Simulation summary

- Ca2 Si2 Sr1 Zn2 (R-3m, rhombohedral): HSE06 N(E) within ~0.2 eV of EF 0.234 states/eV per atom
- Hf2NbCN2 (I4mm), (110) surface, 11.2 Å film: rMS-RPBEl N(E) within ~0.2 eV of EF 0.302 states/eV per atom
- niobium tetrafluoride (I4/mmm, tetragonal), 2D form, 3-layer stack: r2SCAN+D3(BJ) (remark: doubtful: the average over energy may be far from the value at the Fermi level itself, and can even change the other way) N(E) within ~0.2 eV of EF 0.368 states/eV per atom
- IrNi3CuAl5 (P4mm), (110) surface, 4.1 Å film: r2SCAN+rVV10 N(E) within ~0.2 eV of EF 0.540 states/eV per atom
- BaLaZn2Si2 (P-3m1), (11-20) surface, 4.2 Å film: HSE06 N(E) within ~0.2 eV of EF 0.585 states/eV per atom
- Al1 C2 Ru1 Zr4 (P-6m2, hexagonal), (11-20) surface plane, film 4.9 angstroms in thickness: r2SCAN+SOC N(E) within ~0.2 eV of EF 0.807 states/eV per atom
- Nb1 Pt1 Si1 (Pnma, orthorhombic), (010) surface plane, film 9.5 angstroms in thickness: r2SCAN N(E) within ~0.2 eV of EF 0.674 states/eV per atom
- Al1 Si1 Y1 (I4_1md, tetragonal): r2SCAN+SOC N(E) within ~0.2 eV of EF 0.114 states/eV per atom
- Au4 Ge1 Sr5 (P4/mmm, tetragonal): r2SCAN+SOC N(E) within ~0.2 eV of EF 0.599 states/eV per atom
- Cu2 Rh1 Sc3 (P-3m1, trigonal), (10-10) surface plane, film 3.9 angstroms in thickness: PBEsol N(E) within ~0.2 eV of EF 1.073 states/eV per atom
- Ga1 Pd1 Sc1, (001)-oriented slab, ~8 Å thick, outermost Ga replaced by Al: r2SCAN N(E) within ~0.2 eV of EF 0.698 states/eV per atom
- Ag1 La2 Si1 (P2_1/m, monoclinic), (010) surface plane, film 6.6 angstroms in thickness: HSE06 N(E) within ~0.2 eV of EF 0.789 states/eV per atom
- Ga1 N1 Ti3 (P4/mbm, tetragonal), (100) surface plane, film 5.7 angstroms in thickness: LDA N(E) within ~0.2 eV of EF 1.119 states/eV per atom
- Mg6 Pd2 Zn1 (P-3m1, trigonal): PBEsol N(E) within ~0.2 eV of EF 0.274 states/eV per atom, Hill shear modulus 27.79 GPa, polycrystalline Young's modulus (Hill) 72.94 GPa, elastic tensor component C11 123.9 GPa, elastic tensor component C12 52.23 GPa, elastic tensor component C13 26.61 GPa
- Sr2Ca3Zn2 (C2/m): OFR2 N(E) within ~0.2 eV of EF 1.136 states/eV per atom
- Fe2P (Pnma), (100) surface, 11.0 Å film: PBEsol N(E) within ~0.2 eV of EF 0.976 states/eV per atom, spin polarisation in the vicinity of the Fermi level -29.60 %, highest spin moment of any atom 2.299 μB
- In3 Ir2 Mg3 Pt1 (P-62m, hexagonal), (10-10) surface plane, film 19.7 angstroms in thickness: r2SCAN+SOC N(E) within ~0.2 eV of EF 0.397 states/eV per atom
- Ir1 La1 (P6_3/mmc, hexagonal), (10-10) surface plane, film 11.5 angstroms in thickness: HSE06 N(E) within ~0.2 eV of EF 0.435 states/eV per atom
- BaTiH4 (R-3m): HSE12s N(E) within ~0.2 eV of EF 0.321 states/eV per atom
- Au1 Pd4 Sn1 (C2/m, monoclinic), (100) surface plane, film 8.4 angstroms in thickness: r2SCAN+SOC N(E) within ~0.2 eV of EF 0.399 states/eV per atom
- Ni1 Pt2 Si4 (R-3m, rhombohedral): mBEEF N(E) within ~0.2 eV of EF 0.322 states/eV per atom
- VTeSe4 (C2/m), sheet, 1 layer: LDA N(E) within ~0.2 eV of EF 0.499 states/eV per atom, spin polarisation in the vicinity of the Fermi level 90.84 %, highest spin moment of any atom 1.168 μB
- Mg5 Y1, (101)-oriented slab, ~13 Å slab cut parallel to the {301} planes of the tetragonal parent structure: PBEsol N(E) within ~0.2 eV of EF 0.762 states/eV per atom
- Ge1 Th2, (101)-oriented slab, ~12 Å thick, outermost Ge replaced by Sn: SG4 N(E) within ~0.2 eV of EF 1.099 states/eV per atom